Calculated properties

Calculations on the 197Au Mössbauer spectrum of AgAuBr2 (C2/m) with r2SCAN+rVV10 yield a ΔE$_{Q}$(Au) of -3.70 mm/s, a V$_{zz}$(Au) of -34.6 ×10²¹ V/m² and a (V$_{xx}$ − V$_{yy}$)/V$_{zz}$ at the Au site of 0.22.

Calculations on the 197Au Mössbauer spectrum of TiAuGa (Immm) with r2SCAN yield a ΔE$_{Q}$(Au) of 1.73 mm/s, a V$_{zz}$(Au) of 15.9 ×10²¹ V/m² and a (V$_{xx}$ − V$_{yy}$)/V$_{zz}$ at the Au site of 0.41.

Calculations on gold-197 Mössbauer spectra of InAu$_{2}$La$_{5}$ (I4/mcm) with r2SCAN yield a ΔE$_{Q}$(Au) of 1.09 mm/s, a V$_{zz}$(Au) of 8.94 ×10²¹ V/m² and a (V$_{xx}$ − V$_{yy}$)/V$_{zz}$ at the Au site of 0.99.

Calculations on iridium-193 Mössbauer spectra of IrMo$_{3}$Zr$_{2}$ (P6$_{3}$/mmc) with r2SCAN yield a ΔE$_{Q}$(Ir) of -2.49 mm/s, a V$_{zz}$(Ir) of -16.2 ×10²¹ V/m² and a (V$_{xx}$ − V$_{yy}$)/V$_{zz}$ at the Ir site of 0.00.

Calculations on gold-197 Mössbauer spectra of AuCu$_{2}$GeSe$_{4}$ (I-42m) with r2SCAN yield a ΔE$_{Q}$(Au) of 0.80 mm/s, a V$_{zz}$(Au) of 7.56 ×10²¹ V/m² and a (V$_{xx}$ − V$_{yy}$)/V$_{zz}$ at the Au site of 0.00.

With r2SCAN, we obtain for gold-197 Mössbauer spectra of Au$_{2}$Ca$_{3}$ (P4/mbm) a ΔE$_{Q}$(Au) of -1.04 mm/s, a V$_{zz}$(Au) of -8.94 ×10²¹ V/m² and a (V$_{xx}$ − V$_{yy}$)/V$_{zz}$ at the Au site of 0.79.

With r2SCAN, we obtain for the 197Au Mössbauer spectrum of RhCu6Au (P4/mmm) a ΔE$_{Q}$(Au) of -0.09 mm/s, a V$_{zz}$(Au) of -0.87 ×10²¹ V/m² and a (V$_{xx}$ − V$_{yy}$)/V$_{zz}$ at the Au site of 0.00.

With r2SCAN, we obtain for the 193Ir Mössbauer spectrum of Zr6IrZn (R-3) a ΔE$_{Q}$(Ir) of 0.78 mm/s, a V$_{zz}$(Ir) of 5.07 ×10²¹ V/m² and a (V$_{xx}$ − V$_{yy}$)/V$_{zz}$ at the Ir site of 0.00.

Calculations on the 193Ir Mössbauer spectrum of YIr4Zn8 (I4/mmm) with r2SCAN yield a ΔE$_{Q}$(Ir) of -4.39 mm/s, a V$_{zz}$(Ir) of -28.5 ×10²¹ V/m² and a (V$_{xx}$ − V$_{yy}$)/V$_{zz}$ at the Ir site of 0.06.

With r2SCAN, we obtain for gold-197 Mössbauer spectra of Al$_{4}$AuBa$_{2}$Ge$_{3}$ (P-4m2) a ΔE$_{Q}$(Au) of -2.60 mm/s, a V$_{zz}$(Au) of -24.5 ×10²¹ V/m² and a (V$_{xx}$ − V$_{yy}$)/V$_{zz}$ at the Au site of 0.00.

With r2SCAN+rVV10, we obtain for the 193Ir Mössbauer effect in IrCl4F6 (#14) a ΔE$_{Q}$(Ir) of -1.04 mm/s, a V$_{zz}$(Ir) of -6.56 ×10²¹ V/m² and a (V$_{xx}$ − V$_{yy}$)/V$_{zz}$ at the Ir site of 0.42.

With r2SCAN, we obtain for gold-197 Mössbauer spectra of AuPd$_{9}$Ca$_{3}$B$_{2}$ (P-3m1) a ΔE$_{Q}$(Au) of -3.18 mm/s, a V$_{zz}$(Au) of -30.0 ×10²¹ V/m² and a (V$_{xx}$ − V$_{yy}$)/V$_{zz}$ at the Au site of 0.00.